compound & case & theory & remark & result \\
\hline
MeOH adsorbed on bare β-Mo2N(001) & coverage 0.69 × 10¹⁴ cm⁻², molecular state & r²SCAN+rVV10 & the surface is metastable, as it has a lower form & deformation energy of the surface 0.06 eV; deformation energy of the adsorbate 0.02 eV; interaction energy of the deformed adsorbate and surface -1.14 eV; nonlocal dispersion term of the adsorption energy -0.23 eV; zero-point energy change on adsorption 0.06 eV; highest harmonic wavenumber of the adsorbate 3700 cm-1 \\
gas-phase elimination of atomic chlorine from MoO2ClBr⁺ yielding MoO2Br⁺ & - & ωB97M-V//ωB97X-D3(BJ) & not checked against measurements & dissociation energy at 0 K 2.30 eV \\
aqueous half-reaction [RuOF5]⁻ + 2 H⁺ + 2 e⁻ ⇌ [RuF5(H2O)]⁻ & - & ωB97M-V/SMD//B3LYP-D4 with 12 explicit outer waters & the method's mean absolute error on like measurements is 0.19 V; a closed shell was kept, though an open one is lower & standard reduction potential vs SHE 2.17 V \\
polar orthorhombic (Pca21) Hf0.5Zr0.5O2 with Ti on 6.25% of the cation sites & film orientation (001), -2% biaxial strain, single quasi-random Hf15Zr15Ti2O64 supercell, lowest unconstrained path located for switching 32 formula units & r2SCAN & not checked against measurements; the path passes a structure below both polar states & switching barrier 30.5 meV per formula unit \\
pristine (0001) face of the α polymorph of Al2O3 & ordered monolayer of the amine C4H11N (R-NH2 → RNH2*, R = butyl), surface density 3.41 molecules per nm², 2 in each cell & rev-vdW-DF2 & this kind of calculation missed its lab check; such changes were mostly too negative & change in work function on coating (the step in the vacuum level, with no band bending) -2.27 eV \\
bare NiAl(110) & surface Al atom (bonded to 6 Ni and 2 Al, and to F of the adsorbate; 0.2 Å above the adsorbate-free surface's top heavy atom; one of 2 alike) beside intact adsorbed SiF4, coverage 1.08 per nm² & r²SCAN on r²SCAN+rVV10 geometries & partly dissociated, with a bond stretched by over 18% & Bader charge of Al (ground state) 1.82 e; Bader charge of Al (with the core hole, counting its charge) 0.52 e \\
the reaction CH3CH* → CH3C* + H* on Si-terminated TiSi(210) (axes b < c < a) & - & harmonic transition-state theory on RPBE//rev-vdW-DF2 & - & log10 of the forward rate constant in s⁻¹ (200 °C) 4.1; log10 of the forward rate constant in s⁻¹ (300 °C) 5.7; log10 of the forward rate constant in s⁻¹ (400 °C) 6.8; log10 of the backward rate constant in s⁻¹ (300 °C, per site at unit coverages) 8.9 \\
non-polar orthorhombic (Pbcn) Hf0.5Zr0.5O2 with Al on 12.5% of the cation sites and Nb on 12.5% of the cation sites & stress-free, one quasi-random Hf12Zr12Al4Nb4O64 cell & r²SCAN+rVV10 & - & mean Bader charge of Al 2.60 e; mean Bader charge of Hf 2.73 e; mean Bader charge of Zr 2.70 e; mean Bader charge of Nb 2.89 e; mean Bader charge of O -1.36 e \\